At the r2SCAN+rVV10 level, the ligand transfer F* + CCl4 → Cl* + CFCl3, which hands Cl to the added Al atom (originally bonded to 5 F) on α-AlF3(01-12) with one extra AlF3 formula unit (A = 1.92 nm² per surface cell) shows a bond distance of the new Cl–Al bond in the final state of 2.06 Å.